crystal & space group & functional & remark & result \\
\hline
LiBaSb & P63/mmc & HSE06 & - & computed smallest direct gap 1.45 eV; computed energy gap including spin-orbit interaction 1.05 eV \\
CuAlBPN4 & I-4, #82 & DD-r²SCANH with spin-orbit coupling & - & DD-r²SCANH direct–fundamental gap difference Eg,dir − Eg 0.62 eV \\
Na3TlF6 & P21/c & r²SCAN+rVV10 & - & energy separation to the next conduction band at the CBM 1.11 eV; minimum energy spacing between the highest and second-highest valence bands near the band edge 0.00 eV; hole effective mass in the lightest direction 10.16 m_0; depth of the highest opposite-spin valence state below the valence band maximum 0.00 eV; VB1–VB2 splitting at the VBM 0.04 eV \\
Na3VCl6 & C2, #5 & HSE06 & the magnetic order is undecided & maximum magnetic moment on an individual atom 1.76 μ_B; saturation magnetisation μ_0M_s 0.09 T; energy of the lowest non-ferromagnetic order relative to the ferromagnetic state 0.0 meV per magnetic atom \\